CaDy2O4 [Fd-3m], (100) slab, against: CdTe by band alignment (HSE06, as a correction to r²SCAN+rVV10) (remark: 4f levels left out) -> HSE06 CBO vs. CdTe at the lowest-energy facet 3.88 eV, Ev(CdTe) − Ev (HSE06, lowest-energy facet) 0.21 eV, lowest carrier injection barrier from CdTe calculated with the HSE06 hybrid functional 0.21 eV
Zn4Ta2O9 [P-3c1], (0001) surface, against: CdTe by band alignment (HSE06, as a correction to r²SCAN+rVV10) -> HSE06 CBO vs. CdTe at the lowest-energy facet 1.90 eV, Ev(CdTe) − Ev (HSE06, lowest-energy facet) 1.28 eV, lowest carrier injection barrier from CdTe calculated with the HSE06 hybrid functional 1.28 eV
NaTlBi2Ti2O8 [P2_1], (100) slab, against: CdTe by band alignment (HSE06, as a correction to r²SCAN+rVV10) -> HSE06 CBO vs. CdTe at the lowest-energy facet 2.66 eV, Ev(CdTe) − Ev (HSE06, lowest-energy facet) -1.03 eV, lowest carrier injection barrier from CdTe calculated with the HSE06 hybrid functional -1.03 eV
Ca3Mn2(CN2)5 [C2/m], (51-1) slab, against: CdTe by band alignment (HSE06, as a correction to r²SCAN+rVV10) -> HSE06 CBO vs. CdTe at the lowest-energy facet 3.43 eV, Ev(CdTe) − Ev (HSE06, lowest-energy facet) -0.87 eV, lowest carrier injection barrier from CdTe calculated with the HSE06 hybrid functional -0.87 eV